Simulation summary

According to r2SCAN meta-GGA, monoclinic Ca8RhSn2 in No. 12 has a Ca-3d N(EF) per eV per Ca atom of 0.37, a Rh-4d N(EF) per eV per Rh atom of 0.18, a Sn-5s N(EF) per eV per Sn atom of 0.009 and a Sn-5p N(EF) per eV per Sn atom of 0.23.
According to r2SCAN+rVV10, rhombohedral Cs3Ho3NpS8 in No. 166 has a mean Bader basin volume V_Bader of Cs of 36.2 Å³, a mean Bader basin volume V_Bader of Ho of 15.3 Å³, a mean Bader basin volume V_Bader of Np of 19.0 Å³ and a mean Bader basin volume V_Bader of S of 32.4 Å³.